DFT results

Formula, Case, Functional, Result
Sn3Ba, "(0001) film, about 8 Å thick", DFT-PBEsol, lattice parameter a 7.186 angstrom; mean nearest-neighbor separation 3.184 angstrom; distance between the outermost atomic planes 5.225 angstrom
TiZr2Te6, sheet, DFT-r2SCAN, lattice parameter a 3.949 angstrom; b lattice parameter 20.51 angstrom; distance between the outermost atomic planes 3.589 angstrom